CaFNSr in R3m, calcium vacancy defect (Vac_{Ca}) by HSE06 (remark: further charges may be stable) -> transition level above valence band (+1/-1) 1.17 eV, transition level below conduction band (+1/-1) 1.68 eV